Calculated properties

Within DFT (PBEsol), Hf2Mg2Zr (space group I4/mmm, tetragonal) is found to have a lowest optical-branch frequency at the BZ center (negative for an imaginary mode) of 72.44 cm⁻¹. Al3Ni2Rh (space group P-3m1, trigonal) was studied in DFT (LDA), where its density of states within about 0.2 eV of the Fermi energy equals 0.532 states/eV per atom. Br5CdClRbSb (space group P1, triclinic) was studied in DFT (PBEsol), where its G_H equals 4.41 GPa, its E_VRH equals 11.74 GPa, its maximum zone-centre vibrational frequency of the computational cell equals 210.1 cm⁻¹, its E_mix (ref. RbCdSbCl6 and RbCdSbBr6, both P312) equals -0.408 meV per atom, its Poisson's ratio (Hill) equals 0.333 and its polycrystalline P-wave velocity equals 2.140 km s⁻¹. Within DFT (PBEsol), Al6MoWCo4 (space group I4/mmm) is found to have a density of states within about 0.4 eV of the Fermi energy of 0.559 states/eV per atom, a maximum spin magnetic moment on a single atom of 0.000 Bohr magnetons and a spin polarization near the Fermi level of 7.12 %. SrPbP (space group P4/nmm) (at 4.5 GPa) was studied in PET-MAD-S 1.6 (machine-learned potential), where its V/N equals 27.6 Å^3/atom. Within hybrid DFT (HSE06), AlCu2InSe4 (space group I-4, tetragonal) is found to have a computed band-gap energy of 1.50 eV. Within DFT (PBEsol), CuScSe2 (space group I-42d) is found to have a V/N of 23.5 Å^3/atom. Within DFT (PBEsol), AgAlS2 (space group P3m1) (-1.5% biaxial strain in the (0001) plane) (remark: without LO-TO splitting) is found to have an ω_max(Γ) of 459 cm⁻¹.